Calculated properties

Within r2SCAN, LaTi4Pd2 [Pmmn] (remark: the magnetic order is undecided) is found to have a maximum on-site magnetic moment of 0.19 μ_B, a saturation magnetisation μ_0M_s of 0.02 T, a magnitude of the spin polarization at the Fermi level of 3 % and an energy of the lowest non-ferromagnetic order relative to the ferromagnetic state of 0.0 meV per magnetic atom.
Within PBEsol, LaFeSiH [P4/nmm] is found to have a density of 6.01 g/cm³, a decomposition energy ΔEd (compound minus competing phases) of 15 meV atom⁻¹ and a total density of states (TDOS) at EF of 0.50 per eV per atom.
Within r2SCAN+rVV10, Th5AuSiAs3 [Imm2] is found to have an E_f of -1.23 eV per atom.
Within r2SCAN, Ca2MgO3 [Cmc21] is found to have an atomic volume of 13.2 A^3/atom.
BiOsO4 [P-1] was studied in r2SCAN, where its G equals 67 GPa and its Young's modulus of elasticity equals 173 GPa.
Within HSE06, Cs2KOsO6 [Fmm2] is found to have an E_f of -1.19 eV per atom.
Within r2SCAN+U, SrTi3O4 [C2/m] is found to have a magnetic moment per atom of 0.00 μB/atom.
SrInAlO4 [Pnma] was studied in r2SCAN+rVV10, where its density equals 4.83 g/cm³, its decomposition energy ΔEd (compound minus competing phases) equals 52 meV atom⁻¹ and its atomisation energy per atom equals 5.60 eV per atom.